First-principles data

crystal	space group	theory	result
MgPtBi intermetallic	F4̄3m, no. 216	DFT-r2SCAN	bulk modulus 92 GPa
Ga4GeO7	Pmn21	G0W0@HSE06	smallest direct quasiparticle gap from G0W0 on top of HSE06 5.90 eV; E_g^dir − E_g (HSE06+G0W0) 0.26 eV